Calculated properties

[transition-state theory on RPBE with PBEsol's prefactor] single Rh adatom at an A-type step on Rh(111) with Ni in every other edge site (remark: the same calculation in r2SCAN+rVV10 missed its lab check on barriers; the slab's magnetism may be an artefact; the added element's arrangement is assumed): per-path rate constant for adatom hopping on the terrace at 25 °C = 5.6e+09 s⁻¹, per-path rate constant for adatom hopping on the terrace at 100 °C = 1.9e+10 s⁻¹, per-path rate constant for adatom hopping on the terrace at 250 °C = 7.7e+10 s⁻¹
[r2SCAN+rVV10] single Ag atom on unsupported 1H-phase WSe2 monolayer with one W atom removed, adsorption site on approach from below (remark: this method missed its lab check): atom height above the monolayer mid-plane = -0.14 Å